Calculated properties

B3LYP-D4/C-PCM gives the first intermediate in the aqueous cleavage of the Si-F bond of Si(OSiH3)3-F (a cluster model of fluorinated SiO2) by water (3 further explicit waters, in pure water, associative path; at this point: adduct) a distance between the central Si and the leaving F of 1.728 angstrom. transition-state theory on HSE06-D3(BJ)//r2SCAN+rVV10 gives the reaction O-H* + MoOF4 → O-MoOF3* + HF at a full inhibitor layer of acetic acid (bound by AcOH + OH* → C2H3O2* + H2O; 3.4 per nm²) on amorphous SiO2 with 4.1 OH per nm² (1.45 nm² cell, gas at 10 Pa) (remark: not checked against measurements; one patch of a glass that a learned potential made; the slab has a lower form; with estimated vibrations) a log10 k_fwd (k_fwd in s⁻¹, adsorbed reactant) at 400 °C of -1.4. B2GP-PLYP-D3(BJ)//ωB97X-D3(BJ) gives gaseous MnS⁻ (septet, anion of: manganese monosulfide) (remark: the quintet is spin-contaminated, so the true gap may differ much; a ground state's spin is unsure) an E_el(quintet) − E_el(septet) of 0.22 eV. r2SCAN-D4//ωB97X-D3(BJ) predicts that the gas-phase ion-pair formation e⁻ + SnMe(NH2)2 → Sn(NH2)2⁺ + CH3⁻ + e⁻ (remark: not checked against measurements) has a thermodynamic threshold energy at 0 K of 9.26 eV.